| compound | system | theory | remark | result |
|---|---|---|---|---|
| otherwise H-terminated Si(110) | reaction GeCl4(g) → GeCl3* + Cl* (dissociative adsorption) at two top atoms that surface each other across a trough (bare Si and bare Si), 1.25 nm² cell | transition-state theory on HSE06-D3(BJ)//r2SCAN+rVV10 | r2SCAN+rVV10 missed its lab check on barriers | log10 of the rate coefficient in s⁻¹ for crossing the barrier out of the adsorbed state at 1000 °C 12.5 |
| otherwise H-terminated 4H-SiC(000-1) with bilayer steps | reaction CH3* + H* → CH2* + H2(g) (elimination from an adsorbed fragment; the group's H leaves with the other site's H, and its C atom bonds to that site) at two neighbouring atoms of a step's edge (Si-CH3 and Si-H), 2.62 nm² cell | transition-state theory on ωB97M-V//r2SCAN+rVV10 | not checked against measurements | log10 k (k in s⁻¹) at 1100 °C -1.0; log10 k (k in s⁻¹) at 1350 °C 1.4; log10 k (k in s⁻¹) at 1600 °C 3.1 |
| hydroxylated (101) surface of α-cristobalite SiO2, 4.9 OH nm⁻², all single silanols | reaction O-MoCl4* + Si2H6 → O-MoHCl3* + SiH2(SiH3)Cl (ligand swap with a co-reactant; following O-H* + MoCl5 → O-MoCl4* + HCl; the grafted Mo is bonded to one O of the surface), 1.63 nm² cell | transition-state theory on HSE06-D3(BJ)//r2SCAN+rVV10 with a CCSD(T) cluster correction | not checked against measurements | log10 of the rate coefficient in s⁻¹ for crossing the barrier out of the adsorbed state at 300 °C 5.0; log10 of the rate coefficient in s⁻¹ for crossing the barrier out of the adsorbed state at 400 °C 5.9 |
| Ir(111) with 1.0 F/nm² on the terrace | etch step *IrF + *F → IrF2(g) (the Ir is an adatom, and takes F from the terrace), 1.02 nm² cell | transition-state theory on RPBE//r2SCAN+rVV10 | not checked against measurements; a structure isn't fully relaxed; the products lie above the transition state | log10 k for crossing the barrier at 25 °C (k in s⁻¹) 5.1; log10 k for crossing the barrier at 250 °C (k in s⁻¹) 8.3; log10 k for crossing the barrier at 600 °C (k in s⁻¹) 10.0 |
| clean Si(001)-2×1 with one Sn atom just underneath the site | reaction SiH4(g) → SiH3* + H* (dissociative adsorption) at the two atoms of one dimer (bare Si and bare Si), 2.36 nm² cell | transition-state theory on rev-vdW-DF2//r2SCAN+rVV10 | r2SCAN+rVV10 missed its lab check on barriers | log10 of the rate coefficient in s⁻¹ for crossing the barrier out of the adsorbed state at 800 °C 10.7 |
| hydrogen-terminated Si(001)-2×1 surface | reaction Si2H6(g) + H* → SiH3* + SiH4(g) (exchange with a surface group; the two bonds swap partners) at a surface Ge atom next to Ge, 2.36 nm² cell | transition-state theory on ωB97M-V//r2SCAN+rVV10 | not checked against measurements | log10 of the rate coefficient in s⁻¹ for crossing the barrier out of the adsorbed state at 800 °C 1.3; log10 of the rate coefficient in s⁻¹ for crossing the barrier out of the adsorbed state at 1000 °C 3.2 |
| Cu(100) with 3.9 Cl/nm² on the terrace | etch step *CuCl + *Cl → CuCl2(g) (the Cu is an adatom, and takes Cl from the terrace), 1.01 nm² cell | transition-state theory on rev-vdW-DF2//r2SCAN+rVV10 | not checked against measurements; a higher saddle may lie on the way; the products lie above the transition state | log10 k for crossing the barrier at 25 °C (k in s⁻¹) 10.5; log10 k for crossing the barrier at 250 °C (k in s⁻¹) 11.6; log10 k for crossing the barrier at 600 °C (k in s⁻¹) 12.2 |
| biaxially strained (−1.5%) clean Si(001)-(2×1) | reaction S (adatom) + Si (top layer) → S (top layer) + Si (adatom) (an adatom's exchange into the top layer), 2.29 nm² cell | transition-state theory on HSE06-D3(BJ)//r2SCAN+rVV10 | not checked against measurements; a bare dimer is flat rather than buckled in some state | log10 k (k in s⁻¹) at 400 °C 1.5; log10 k (k in s⁻¹) at 600 °C 4.1; log10 k (k in s⁻¹) at 800 °C 5.8; log10 k (k in s⁻¹) at 1000 °C 6.9 |
| hydroxyl-terminated α-Al2O3(0001), 15.3 bridging OH per nm² | reaction O-H* + TaCl5 → O-TaCl4* + HCl (first ligand exchange), 1.37 nm² cell | transition-state theory on r2SCAN+rVV10 | this method missed its lab check on barriers; a lower path may exist | log k (base 10, s⁻¹) relative to an intermediate as the starting state, T = 100 °C 2.7; log k (base 10, s⁻¹) relative to an intermediate as the starting state, T = 200 °C 5.0; log k (base 10, s⁻¹) relative to an intermediate as the starting state, T = 300 °C 6.4; log k (base 10, s⁻¹) relative to an intermediate as the starting state, T = 400 °C 7.5 |
| OH-covered bixbyite In2O3(111), bridging OH site density 3.4 per nm² | reaction O-H* + Hf(NEtMe)4 → O-Hf(NEtMe)3* + HNEtMe (first ligand exchange), 1.78 nm² cell | transition-state theory on HSE06-D3(BJ)//r2SCAN+rVV10 | r2SCAN+rVV10 missed its lab check on barriers; a barrierless path may exist; the products lie above the transition state | log10 of the rate coefficient in s⁻¹ for crossing the barrier out of the adsorbed state at 100 °C 11.8; log10 of the rate coefficient in s⁻¹ for crossing the barrier out of the adsorbed state at 200 °C 12.0 |
| clean Si(001)-2x1, one P in the nearest non-bonded like site of the top layer | reaction SiH4(g) → SiH3* + H* (dissociative adsorption) at the two atoms of one dimer (bare Si and bare Si), 2.36 nm² cell | transition-state theory on HSE06-D3(BJ)//r2SCAN+rVV10 | r2SCAN+rVV10 missed its lab check on barriers | log10 of the rate coefficient in s⁻¹ for crossing the barrier out of the adsorbed state at 800 °C 10.9; log10 of the rate coefficient in s⁻¹ for crossing the barrier out of the adsorbed state at 1000 °C 11.1 |
| NH2/H-terminated AlN(10-10), with one NH2 per surface Al and one H per surface N | reaction N-AlEt2* + H → N-AlEt* + C2H6 (ligand's removal by a hydrogen atom; following N-H* + AlEt3 → N-AlEt2* + C2H6; the grafted Al is bonded to one N and one NH2 of the surface), 0.93 nm² cell | transition-state theory on r2SCAN+rVV10 | not checked against measurements | log10 of the rate coefficient in s⁻¹ for crossing the barrier out of the adsorbed state at 300 °C 6.3 |
| bare Ru(0001) | reaction aniline → NHPh* + H* (dissociative adsorption), 1.01 nm² cell | transition-state theory on rev-vdW-DF2//r2SCAN+rVV10 | r2SCAN+rVV10 missed its lab check on barriers | log10 of the rate coefficient in s⁻¹ for crossing the barrier out of the adsorbed state at 100 °C 3.5; log10 of the rate coefficient in s⁻¹ for crossing the barrier out of the adsorbed state at 200 °C 5.5; log10 of the rate coefficient in s⁻¹ for crossing the barrier out of the adsorbed state at 300 °C 6.9; log10 of the rate coefficient in s⁻¹ for crossing the barrier out of the adsorbed state at 400 °C 7.8 |
| β-Si3N4(0001) terminated with 6.0 NH2 and 6.0 NH groups per nm² | reaction N-H* + SiH3(NiPr2) → N-SiH3* + HNiPr2 (first ligand exchange), 1.50 nm² cell | transition-state theory on HSE06-D3(BJ)//r2SCAN+rVV10 | r2SCAN+rVV10 missed its lab check on barriers | log10 of the rate coefficient in s⁻¹ for crossing the barrier out of the adsorbed state at 100 °C -4.9; log10 of the rate coefficient in s⁻¹ for crossing the barrier out of the adsorbed state at 200 °C -1.3; log10 of the rate coefficient in s⁻¹ for crossing the barrier out of the adsorbed state at 300 °C 1.0; log10 of the rate coefficient in s⁻¹ for crossing the barrier out of the adsorbed state at 400 °C 2.6 |
| H-covered Ge(001)-2×1, strained by −1.5% in its plane | reaction H* + H* → H2(g) (recombinative desorption; both atoms leave one Ge atom) with both atoms from the first of two neighbouring top atoms that aren't dimerised (GeH-H and GeH-H), 2.48 nm² cell | transition-state theory on ωB97M-V//r2SCAN+rVV10 | r2SCAN+rVV10 missed its lab check on barriers | log10 k (k in s⁻¹) at 300 °C -1.8; log10 k (k in s⁻¹) at 400 °C 0.5; log10 k (k in s⁻¹) at 500 °C 2.2 |
| otherwise uncovered (10-10) surface of In0.25Ga0.75N | reaction CH3* + H* → CH4(g) (recombinative desorption) at two bonded surface atoms (Ga-CH3 and N-H), 1.39 nm² cell | transition-state theory on RPBE//r2SCAN+rVV10 | r2SCAN+rVV10 missed its lab check on barriers; one random arrangement of the alloy | log10 k (k in s⁻¹) at 700 °C 1.5; log10 k (k in s⁻¹) at 900 °C 3.5; log10 k (k in s⁻¹) at 1100 °C 4.9 |
| hydroxylated (-111) surface of monoclinic HfO2, bearing 2.3 terminal and 2.3 bridging OH groups per square nanometre | reaction O-H* + RuCp2 → O-Ru(C5H5)* + CpH (first ligand exchange), 1.31 nm² cell | transition-state theory on rev-vdW-DF2//r2SCAN+rVV10 | r2SCAN+rVV10 missed its lab check on barriers; the products lie above the transition state; the reference surface relaxed to a lower form | log10 of the rate coefficient in s⁻¹ for crossing the barrier out of the adsorbed state at 100 °C -11.0; log10 of the rate coefficient in s⁻¹ for crossing the barrier out of the adsorbed state at 200 °C -6.0; log10 of the rate coefficient in s⁻¹ for crossing the barrier out of the adsorbed state at 300 °C -2.7; log10 of the rate coefficient in s⁻¹ for crossing the barrier out of the adsorbed state at 400 °C -0.5 |
| amorphous Si2N2O with surface concentrations [NH2] = 1.7 nm⁻², [OH] = 3.4 nm⁻² and [NH] = 3.4 nm⁻² | etch step (*NH)(*O)SiF2 + HF(g) + HF(g) → (*O)SiF3···*NH2 + HF(g) (HF adding across the Si-N back bond, with a second HF as the proton's relay; once the site has reacted with 1 HF), at the Si that starts bonded to F at 1.58, F at 1.60, O at 1.62 and N at 1.68 Å, 1.18 nm² cell | transition-state theory on HSE06-D3(BJ)//r2SCAN+rVV10 | r2SCAN+rVV10 missed its lab check on barriers; a higher saddle may lie on the way; its edge-sharing tetrahedra may be unusually reactive; one patch of a glass that a learned potential made; one site of one small amorphous model; the surface is metastable, as it has a lower form | common logarithm of the rate coefficient in s⁻¹ for crossing the barrier from the adsorbed state at 25 °C -5.6; common logarithm of the rate coefficient in s⁻¹ for crossing the barrier from the adsorbed state at 250 °C 1.7; common logarithm of the rate coefficient in s⁻¹ for crossing the barrier from the adsorbed state at 600 °C 5.5 |